Compound & System & Theory & Remark & ΔE$_{B}$(Si 2p) relative to the same atom in the defect-free system [eV] \\
\hline
structural model 3 of SiO$_{2}$ on (001)-oriented Si & Si atom (bonded to 3 Si at 2.35 to 2.42 Å; 2.0 Å from the defect's centre; 3.9 Å into the Si from the interface) at a Si vacancy (charge 0; 4.8 Å into the Si from the interface) in a stack & r²SCAN ΔSCF on HSE06 geometries & atoms' shifts narrowly missed their lab check; one small model of the interface; the frozen core made Si's shifts 12% too large in test molecules & 0.33 \\